Simulation summary

SrLaAgSn (F-43m) was studied in DFT-PBEsol, where its V/N equals 29.0 Å3/atom.

BaPt2Al2 (I4/mmm) was studied in r2SCAN+SOC, where its V/N equals 21.5 Å3/atom.